When orthorhombic SnO (Pca21, #29) (at 4 GPa) is calculated with r2SCAN+rVV10 (remark: doubtful: the cell's symmetry or starting geometry may have kept it from a lower structure), the lowest q = 0 optical phonon frequency ν_opt (minus sign if imaginary) is 72.31 cm⁻¹.
We ran GGA-PBEsol on beta-Sn (+1% biaxial strain in the (110) plane) and found that its lowest q = 0 optical phonon frequency ν_opt (minus sign if imaginary) is 44.59 cm⁻¹.